First-principles data

formula & symmetry & method & result \\
\hline
V7Ir(314) surface & I4/mmm & r2SCAN & E_surf 3.2 J m⁻² \\
2H-VS2 & - & HSE06 & computed band-gap energy 0.6 eV \\